## 4H-SiC, B–B complex (B_C–B_C), 4H polytype, charge 0, on the C site with 4 Si at 1.89 Å, atom: B with 4 Si at 1.93 to 2.05 Å, part of the defect
r2SCAN results
B Bader charge q (ground state): -2.13 e